Simulation summary

- CoAsO4 (C2/m, monoclinic): r2SCAN+D3(BJ) (remark: without LO-TO splitting) highest phonon wavenumber at q = 0 (without LO–TO splitting) 689 cm⁻¹